At the G0W0 with spin-orbit coupling level, Tl3PO3S in R-3 shows a computed E$_g$ of 2.91 eV.
According to DD-RSH-CAM with spin-orbit coupling, Zn2P2Se6 in P-31m has a computed E$_g$ of 2.38 eV.